Simulation summary

With r2SCAN meta-GGA, we obtain for AlN (wurtzite, P6_3mc) ((0001) film, -1% biaxial strain, homogeneous polarization switching via the h-BN-like structure) (remark: the same calculation in r2SCAN+rVV10 missed its lab check; real films switch at far lower fields) an ideal coercive field from the steepest point of the switching energy profile, forward of 44.2 MV/cm and an intrinsic E_c from the steepest slope of the path (backward) of 43.9 MV/cm. Calculations on orthorhombic Pca2_1 HfO2 with La and Y on 6.25% and 6.25% of the cation sites and compensating V_O on 3.12% of the O sites (zero stress, one Hf28La2Y2O62 SQS supercell, coherent switching path through the t-phase) with DFT (PBEsol) (remark: the same calculation in r2SCAN+rVV10 missed its lab check; includes an atom's hop to another site; the tetragonal structure is distorted; real films switch at far lower fields) yield an ideal coercive field from the steepest point of the switching energy profile, forward of 9.2 MV/cm and an intrinsic E_c from the steepest slope of the path (backward) of 12.8 MV/cm. With r2SCAN meta-GGA, we obtain for polar orthorhombic (Pca21) Hf0.5Zr0.5O2 with Y on 3.12% of the cation sites, Gd on 3.12% of the cation sites and compensating vacancies on 1.56% of the O sites (stress-free, one quasi-random Hf15Zr15YGdO63 cell, uniform polarization reversal with oxygen crossing the cation planes, through Pbcm) (remark: the same calculation in r2SCAN+rVV10 missed its lab check; real films switch at far lower fields) an ideal coercive field from the steepest point of the switching energy profile, forward of 17.7 MV/cm and an intrinsic E_c from the steepest slope of the path (backward) of 17.0 MV/cm. Calculations on polar orthorhombic (Pca21) HfO2 with Y on 12.5% of the cation sites and Ta on 12.5% of the cation sites (stress-free, one quasi-random Hf24Y4Ta4O64 cell, uniform polarization reversal with oxygen crossing the cation planes, through Pbcm) with DFT (PBEsol) (remark: the same calculation in r2SCAN+rVV10 missed its lab check; real films switch at far lower fields) yield an ideal coercive field from the steepest point of the switching energy profile, forward of 17.9 MV/cm and an intrinsic E_c from the steepest slope of the path (backward) of 18.7 MV/cm. Calculations on Sn-doped polar orthorhombic Hf0.5Zr0.5O2 (Pca2₁) with Sn on 12.5% of cation sites (stress-free boundary conditions, one quasirandom Hf14Zr14Sn4O64 simulation cell, whole-cell polarization switching that swaps polar and spacer layers) with DFT-LDA (remark: the same calculation in r2SCAN+rVV10 missed its lab check; real films switch at far lower fields) yield an ideal coercive field from the steepest point of the switching energy profile, forward of 15.5 MV/cm and an intrinsic E_c from the steepest slope of the path (backward) of 15.3 MV/cm. With r2SCAN+rVV10, we obtain for polar orthorhombic (Pca21) HfO2 with Ta on 12.5% of the cation sites and N on 6.25% of the anion sites (stress-free, one quasi-random Hf28Ta4O60N4 cell, uniform polarization reversal through the tetragonal structure) (remark: this method missed its lab check; the tetragonal structure is distorted; real films switch at far lower fields) an ideal coercive field from the steepest point of the switching energy profile, forward of 16.8 MV/cm and an intrinsic E_c from the steepest slope of the path (backward) of 17.7 MV/cm. With r2SCAN meta-GGA, we obtain for polar orthorhombic (Pca21) HfO2 with Zr on 25% of the cation sites, with the dopants filling adjacent cation planes in turn, normal to the polar phase's a axis (stress-free, Hf24Zr8O64 cell, uniform polarization reversal through the tetragonal structure) (remark: the same calculation in r2SCAN+rVV10 missed its lab check; real films switch at far lower fields) an ideal coercive field from the steepest point of the switching energy profile, forward of 16.9 MV/cm and an intrinsic E_c from the steepest slope of the path (backward) of 16.7 MV/cm. With r2SCAN meta-GGA, we obtain for Mg-Si co-doped wurtzite GaN with 12.5% Mg and 12.5% Si on the cation sites (unstressed, one Ga36Mg6Si6N48 SQS, uniform polarity inversion across the flat-layer hexagonal state) (remark: the same calculation in r2SCAN+rVV10 missed its lab check; real films switch at far lower fields) an ideal coercive field from the steepest point of the switching energy profile, forward of 43.3 MV/cm and an intrinsic E_c from the steepest slope of the path (backward) of 43.1 MV/cm. Calculations on polar orthorhombic (Pca21) Hf0.5Zr0.5O2 with Ca on 6.25% of the cation sites and W on 6.25% of the cation sites (stress-free, one quasi-random Hf14Zr14Ca2W2O64 cell, uniform polarization reversal with the polar and spacer layers swapping roles) with DFT-LDA (remark: the same calculation in r2SCAN+rVV10 missed its lab check; real films switch at far lower fields) yield an ideal coercive field from the steepest point of the switching energy profile, forward of 10.2 MV/cm and an intrinsic E_c from the steepest slope of the path (backward) of 11.8 MV/cm. With r2SCAN+rVV10, we obtain for polar orthorhombic (space group No. 29) HfO2 with Y on 6.25% of cation sites, compensating V_O on 1.56% and uncompensated V_O on 1.56% of O sites (zero stress, one Hf30Y2O62 SQS supercell, coherent switching path through the t-phase) (remark: this method missed its lab check; real films switch at far lower fields) an ideal coercive field from the steepest point of the switching energy profile, forward of 14.9 MV/cm and an intrinsic E_c from the steepest slope of the path (backward) of 12.9 MV/cm. Calculations on polar orthorhombic (Pca21) Hf0.5Zr0.5O2 with Mg on 3.12% of the cation sites and compensating vacancies on 1.56% of the O sites ((111) film at 0% biaxial strain, one quasi-random Zr16Hf15MgO63 cell, uniform polarization reversal with oxygen crossing the cation planes, through Pbcm) with DFT (PBEsol) (remark: the same calculation in r2SCAN+rVV10 missed its lab check; real films switch at far lower fields) yield an ideal coercive field from the steepest point of the switching energy profile, forward of 16.5 MV/cm and an intrinsic E_c from the steepest slope of the path (backward) of 16.0 MV/cm. With r2SCAN meta-GGA, we obtain for orthorhombic Pca2_1 HfO2 with Gd and Sc on 3.12% and 3.12% of the cation sites and compensating V_O on 1.56% of the O sites (stress-free boundary conditions, one quasirandom Hf30GdScO63 simulation cell, whole-cell polarization switching that swaps polar and spacer layers) (remark: the same calculation in r2SCAN+rVV10 missed its lab check; another path to the same state is lower; real films switch at far lower fields) an ideal coercive field from the steepest point of the switching energy profile, forward of 16.3 MV/cm and an intrinsic E_c from the steepest slope of the path (backward) of 11.3 MV/cm. With r2SCAN meta-GGA, we obtain for ZrO2 (polar orthorhombic Pca2₁) doped with Sr on 3.12% of the cation sublattice and charge-balanced by vacancies on 1.56% of O sites (film orientation (111), biaxial strain +1%, one Zr31SrO63 SQS, switching path: uniform, polar ↔ spacer layer swap) (remark: the same calculation in r2SCAN+rVV10 missed its lab check; real films switch at far lower fields) an ideal coercive field from the steepest point of the switching energy profile, forward of 7.4 MV/cm and an intrinsic E_c from the steepest slope of the path (backward) of 6.7 MV/cm. With DFT-LDA, we obtain for Pca2₁ HfO2 with La on 12.5% and Nb on 12.5% of the cation sites (zero stress, one Hf24La4Nb4O64 SQS supercell, coherent switching path through the t-phase) (remark: the same calculation in r2SCAN+rVV10 missed its lab check; real films switch at far lower fields) an ideal coercive field from the steepest point of the switching energy profile, forward of 7.5 MV/cm and an intrinsic E_c from the steepest slope of the path (backward) of 9.6 MV/cm. Calculations on polar orthorhombic (Pca21) Hf0.5Zr0.5O2 with Ce on 6.25% of the cation sites ((111) film at +2% biaxial strain, one quasi-random Hf15Zr15Ce2O64 cell, uniform polarization reversal through the tetragonal structure) with r2SCAN meta-GGA (remark: the same calculation in r2SCAN+rVV10 missed its lab check; the tetragonal structure is distorted; real films switch at far lower fields) yield an ideal coercive field from the steepest point of the switching energy profile, forward of 8.5 MV/cm and an intrinsic E_c from the steepest slope of the path (backward) of 7.7 MV/cm. Calculations on polar orthorhombic (space group No. 29) ZrO2 with Y on 6.25% of cation sites, compensating V_O on 1.56% and uncompensated V_O on 1.56% of O sites (stress-free boundary conditions, one quasirandom Zr30Y2O62 simulation cell, whole-cell polarization switching that swaps polar and spacer layers) with DFT-LDA (remark: the same calculation in r2SCAN+rVV10 missed its lab check; real films switch at far lower fields) yield an ideal coercive field from the steepest point of the switching energy profile, forward of 7.8 MV/cm and an intrinsic E_c from the steepest slope of the path (backward) of 6.9 MV/cm. Calculations on w-Al0.67Sc0.33N:Ga with Ga at 16.7% of cation sites ((0001) epitaxial film, biaxial strain of +2%, alloy modelled by one Al24Sc16Ga8N48 SQS, spatially uniform P reversal passing through hexagonal BN-like layers) with DFT-LDA (remark: the same calculation in r2SCAN+rVV10 missed its lab check; real films switch at far lower fields) yield an ideal coercive field from the steepest point of the switching energy profile, forward of 13.5 MV/cm and an intrinsic E_c from the steepest slope of the path (backward) of 13.2 MV/cm. With r2SCAN+rVV10, we obtain for polar orthorhombic (Pca21) Hf0.5Zr0.5O2 with Sc on 12.5% of the cation sites and compensating vacancies on 3.12% of the O sites (stress-free, one quasi-random Hf14Zr14Sc4O62 cell, uniform polarization reversal with the polar and spacer layers swapping roles) (remark: this method missed its lab check; real films switch at far lower fields) an ideal coercive field from the steepest point of the switching energy profile, forward of 7.7 MV/cm and an intrinsic E_c from the steepest slope of the path (backward) of 4.3 MV/cm. With DFT-LDA, we obtain for w-AlN:Sc with Sc at 27.1% of cation sites (unstressed, one Al35Sc13N48 SQS, uniform polarity inversion across the flat-layer hexagonal state) (remark: the same calculation in r2SCAN+rVV10 missed its lab check; real films switch at far lower fields) an ideal coercive field from the steepest point of the switching energy profile, forward of 11.9 MV/cm and an intrinsic E_c from the steepest slope of the path (backward) of 11.5 MV/cm. Calculations on w-GaN:B with B at 16.7% of cation sites ((0001) epitaxial film, biaxial strain of -2%, alloy modelled by one Ga40B8N48 SQS, spatially uniform P reversal passing through hexagonal BN-like layers) with DFT-LDA (remark: the same calculation in r2SCAN+rVV10 missed its lab check; real films switch at far lower fields) yield an ideal coercive field from the steepest point of the switching energy profile, forward of 49.3 MV/cm and an intrinsic E_c from the steepest slope of the path (backward) of 47.6 MV/cm. With DFT (PBEsol), we obtain for Pca2₁ HfO2 with Y on 3.12% and Ta on 3.12% of the cation sites (zero stress, single Hf30YTaO64 SQS, homogeneous polarization switching via Pbcm, O ions crossing the cation planes) (remark: the same calculation in r2SCAN+rVV10 missed its lab check; real films switch at far lower fields) an ideal coercive field from the steepest point of the switching energy profile, forward of 19.6 MV/cm and an intrinsic E_c from the steepest slope of the path (backward) of 20.1 MV/cm. Calculations on Hf0.5Zr0.5O2 (polar orthorhombic Pca2₁) doped with Ga on 6.25% of the cation sublattice and charge-balanced by vacancies on 1.56% of O sites ((111) film, 0% biaxial strain, Hf15Zr15Ga2O63 SQS cell, homogeneous polarization switching via the tetragonal phase) with DFT (PBEsol) (remark: the same calculation in r2SCAN+rVV10 missed its lab check; the tetragonal structure is distorted; real films switch at far lower fields) yield an ideal coercive field from the steepest point of the switching energy profile, forward of 7.9 MV/cm and an intrinsic E_c from the steepest slope of the path (backward) of 4.7 MV/cm. With DFT-LDA, we obtain for Ti-doped polar orthorhombic ZrO2 (Pca2₁) with Ti on 6.25% of cation sites (zero stress, one Zr30Ti2O64 SQS supercell, coherent switching path through the t-phase) (remark: the same calculation in r2SCAN+rVV10 missed its lab check; real films switch at far lower fields) an ideal coercive field from the steepest point of the switching energy profile, forward of 9.8 MV/cm and an intrinsic E_c from the steepest slope of the path (backward) of 10.6 MV/cm. Calculations on Ce-doped polar orthorhombic ZrO2 (Pca2₁) with Ce on 9.38% of cation sites (zero stress, single Zr29Ce3O64 SQS, homogeneous polarization switching via Pbcm, O ions crossing the cation planes) with r2SCAN+rVV10 (remark: this method missed its lab check; real films switch at far lower fields) yield an ideal coercive field from the steepest point of the switching energy profile, forward of 13.1 MV/cm and an intrinsic E_c from the steepest slope of the path (backward) of 13.0 MV/cm.